Computed values

We ran DFT (PBEsol) on V2Mo3 (R-3m) and found that its cell volume per atom is 14.3 A^3/atom. When triclinic C6H14AgN4O12 (P-1) (under biaxial strain of -1% in the (001) plane) is calculated with r²SCAN+D3(BJ) (remark: doubtful: the average over energy may be far from the value at the Fermi level itself, and can even change the other way), the N(E) within ~0.4 eV of E_F is 0.083 states/eV per atom.